Simulation summary

formula	space group	case	theory	result
monoclinic As3 Ga1 In3 P1	Cm, #8	(001) plane strained biaxially by +2%, remaining dimensions unchanged	r²SCAN	strain energy 9.193 meV atom⁻¹; direction-averaged in-plane stress σip (positive for tension) 2.696 GPa
B-ditantalum pentoxide	-	under uniaxial strain of +2.25% in the [100] direction	MACE-MPA-0 (machine-learned potential)	strain energy 4.325 meV atom⁻¹; σ (uniaxial, tension positive) 4.949 GPa
monoclinic Ag4 Cu10 Ni1 Pt1	Pm, #6	under uniaxial strain of -3% in the [001] direction	SevenNet-l3i5 (machine-learned potential)	strain energy 6.091 meV atom⁻¹; σ (uniaxial, tension positive) -4.751 GPa
Ag3PO4	P-43n	+1.6% uniaxial strain along [001]	MACE-MPA-0 (machine-learned potential)	strain energy 0.472 meV atom⁻¹; σ (uniaxial, tension positive) 0.647 GPa
monoclinic Ba6 Ca1 Mg4 Sr5	C2/m, #12	under biaxial strain of +1% in the (010) plane	MACE-MPA-0 (machine-learned potential)	strain energy 0.638 meV atom⁻¹; direction-averaged in-plane stress σip (positive for tension) 0.212 GPa
rock-salt aluminium nitride	-	under uniaxial strain of +0.75% in the [001] direction	CHGNet 0.3.0+D3(BJ) (machine-learned potential)	strain energy 0.465 meV atom⁻¹; σ (uniaxial, tension positive) 2.404 GPa
trigonal Ag1 Cu1 F6	P312, #149	+2.4% shear, axes [1-100] and [0001]	GGA-PBEsol	strain energy 0.999 meV atom⁻¹; shearing stress (τ) 1.085 GPa
rhombohedral Al5 Cu2	R-3m, #166	under biaxial strain of +0.8% in the (0001) plane	EAM (force field)	strain energy 0.939 meV atom⁻¹; direction-averaged in-plane stress σip (positive for tension) 1.216 GPa
monoclinic Ge1 Sn3 Te4	P2/c, #13	+3% axial strain along [001] at fixed cross-section	GGA-PBEsol	strain energy 6.173 meV atom⁻¹; σ (uniaxial, tension positive) 2.368 GPa
SrCaZnP2	Cmc21	-2% biaxial strain in the (001) plane	GGA-PBEsol	strain energy 7.094 meV atom⁻¹; direction-averaged in-plane stress σip (positive for tension) -2.487 GPa
orthorhombic As3 Ga5 In3 Sb5	Pmm2, #25	under biaxial strain of +1% in the (100) plane	GGA-PBEsol	strain energy 1.819 meV atom⁻¹; direction-averaged in-plane stress σip (positive for tension) 1.014 GPa
triclinic Ge6 S2 Se3 Te1	P1, #1	under biaxial strain of -3% in the (001) plane	GGA-PBEsol	strain energy 16.67 meV atom⁻¹; direction-averaged in-plane stress σip (positive for tension) -4.160 GPa